DFT results

Compound; Symmetry; Method; Remark; Highest zone-center phonon [cm⁻¹]
monoclinic Ag2HgGeS3Se; Cm; PET-OMat-S (machine-learned potential); without LO-TO splitting; 335
orthorhombic La2Cu2Ga intermetallic; Immm; PBEsol; without LO-TO splitting; 188
CuAl2Se3I; Cm; PBEsol; without LO-TO splitting; 381
orthorhombic CoPd5 intermetallic; Cmmm; r2SCAN; without LO-TO splitting; 220